Compound & Case & Functional & Remark & Electrons donated by the defect to the electrode (Bader) & Silicon Bader charge [e] \\
\hline
Si substituting for Hf in a TiN(001)/monoclinic HfO2(010)/TiN(001) stack carrying 3.7 extra O atoms per nm² & 3.6 angstrom from the electrode's outer atomic plane at interface no. 1, inside monoclinic HfO2, bonding partners 6 O, 9.4×10¹³ per square centimetre & DFT-PBEsol & one site in one model & 0.09 & 3.21 \\